1. α-cristobalite SiO2(101) with 4.9 single silanols per nm², reaction O-Si(SiCl3)Cl2* + H2O2 → O-Si(SiCl3)Cl(OOH)* + HCl (co-reactant's ligand exchange; following O-H* + Si2Cl6 → O-Si(SiCl3)Cl2* + HCl; the grafted Si is bonded to one O of the surface; SiCl3 = trichlorosilyl), 1.63 nm² cell: RPBE//r2SCAN+rVV10 (remark: not checked against measurements) adsorption energy before reaction (negative if bound) 0.03 eV, reaction energy (from the separated reactants to the separated products) 0.03 eV, reaction energy (from the separated reactants to the separated products, at the best site found) -0.16 eV, reaction energy (from the separated reactants to the adsorbed products, before desorption) 0.01 eV, desorption energy of the gaseous product 0.02 eV
2. H-Si(110) surface with each top Si atom singly terminated, etch step (*Si)(*SiH)2SiBr + HBr(g) → (*Si)(*SiH)SiBr2 + *SiH2 (HBr breaking the Si-Si chain bond), simulation box with 1.25 nm² in-plane area: rev-vdW-DF2//r2SCAN+rVV10 (remark: not checked against measurements) adsorption energy before reaction (negative if bound) -0.23 eV, reaction energy (from the separated reactants to the product) 1.03 eV